DFT (LDA) predicts that a (111) slab of Ga2Au (~10 Å thick, outermost Ga replaced by Zn) has a density of states within about 0.2 eV of the Fermi level of 0.369 states/eV per atom.
WC predicts that tetragonal Ga4RhSc5(110) (P4/mmm) (thickness t = 9.3 Å) has a density of states within about 0.2 eV of the Fermi level of 0.754 states/eV per atom.